Computed values

RbSnInCl6 (P312)
functional: DFT-r2SCAN
remark: doubtful
hole mass (harmonic mean over directions): 7.101 m_e

Ra2SrCaBr8 (C2/m)
functional: DFT-r2SCAN
remark: doubtful
hole mass (harmonic mean over directions): 1.162 m_e

chalcopyrite ZnSiN2
functional: AK13
hole mass (harmonic mean over directions): 1.377 m_e

Na2MgI4 (I4/mmm)
functional: TASK
hole mass (harmonic mean over directions): 1.101 m_e

ScGaAl2N4 (P-42m)
functional: TASK
hole mass (harmonic mean over directions): 2.266 m_e

Ag2YInI6 (R3)
functional: DFT (LDA)
hole mass (harmonic mean over directions): 1.027 m_e

Mg2SiGeSe6 (R3)
functional: rMS-RPBEl
hole mass (harmonic mean over directions): 0.511 m_e
energy of mixing from MgGeSe3 and MgSiSe3 in the R-3 structure: 0.979 meV/atom

Cs2RbKCl4 (P2/m)
functional: PBEsol+D3(BJ)
remark: doubtful
hole mass (harmonic mean over directions): 1.647 m_e

CsRbKAt3 (C2/m)
functional: DFT-r2SCAN
hole mass (harmonic mean over directions): 1.039 m_e
energy of mixing from CsK2At3 and CsRb2At3 in the P-3m1 structure: 1.948 meV/atom

Cd6MgTe7 (R3m)
functional: vdW-DF-cx
hole mass (harmonic mean over directions): 0.196 m_e

Zn2InPN4 (I-4)
functional: DFT-PBEsol
remark: doubtful
hole mass (harmonic mean over directions): 0.956 m_e

Mg2CdZnS4 (R3m)
functional: DFT-r2SCAN
hole mass (harmonic mean over directions): 1.186 m_e

RbK3Se2 (P-4m2)
functional: optPBE-vdW
hole mass (harmonic mean over directions): 2.777 m_e

RbCdAs (P4/nmm)
functional: MGGAC
hole mass (harmonic mean over directions): 0.519 m_e

Rb2AuF (R-3m)
functional: DFT-PBEsol
hole mass (harmonic mean over directions): 1.888 m_e
shear modulus (Hill average): 7.61 GPa
Young's modulus (Hill average): 19.99 GPa
elastic constant C11: 23.80 GPa
elastic constant C12: 11.65 GPa

MgGeO3 (P21/m)
functional: rVV10
hole mass (harmonic mean over directions): 3.787 m_e
shear modulus (Hill average): 29.31 GPa
Young's modulus (Hill average): 76.12 GPa
Poisson's ratio (Hill average): 0.298

Mg2HgZnS4 (I-42m)
functional: PBEsol+U
hole mass (harmonic mean over directions): 0.458 m_e

ZnCdSb4 (Pc)
functional: GAM
hole mass (harmonic mean over directions): 0.377 m_e
highest zone-centre vibration of the computed cell: 166.4 cm⁻¹
energy of mixing from ZnSb2 and CdSb2 in the Pna21 structure: 6.442 meV/atom

Pb4O2F2IBr (Cmm2)
functional: DFT-PBEsol
hole mass (harmonic mean over directions): 1.278 m_e
shear modulus (Hill average): 17.06 GPa
Young's modulus (Hill average): 44.25 GPa
highest zone-centre vibration of the computed cell: 427.8 cm⁻¹
energy of mixing from Pb2OFI and Pb2OFBr in the Cmme structure: 4.018 meV/atom
Poisson's ratio (Hill average): 0.297

ZrPt2SSe5 (Cm)
functional: rVV10
hole mass (harmonic mean over directions): 0.494 m_e

SrBeSi2As4 (I-4)
functional: DFT-r2SCAN
remark: doubtful: the gap is so narrow that the bands may be inverted
hole mass (harmonic mean over directions): 0.221 m_e

CsRb4Cl5 (Immm)
functional: TASK
remark: doubtful
hole mass (harmonic mean over directions): 1.962 m_e

BaTiNb2O8 (C2/m)
functional: DFT-PBEsol
remark: doubtful
hole mass (harmonic mean over directions): 2.210 m_e

ScAgZrS4 (Imma)
functional: TASK
hole mass (harmonic mean over directions): 0.445 m_e